r2SCAN+rVV10 run on a free-standing (001) film of 3 cation layers cut from polar orthorhombic (Pca21) Hf0.5Zr0.5O2, polar axis c, Hf and Zr in alternate planes, with 1 × (OH⁻ added on the positive face and H⁺ added on the negative face) per 26 Å² cell (remark: not checked against measurements; sensitive to the arrangement of H) finished: vacuum level at the polarization's positive face minus that at its negative face = -0.29 eV, change in ionisation energy from the bare film (from the bulk band edge, mean of both faces) = -0.41 eV
r2SCAN on r2SCAN+rVV10 geometries run on slab model of the orthorhombic Pca21 HfO₂ (011) surface (free-standing, 8 cation layers), biaxially strained by -3%, bare surfaces, polar axis [001] (remark: not checked against measurements; it may have no barrier to the lower form; only metastable) finished: vacuum level at the polarization's positive face minus that at its negative face = -1.51 eV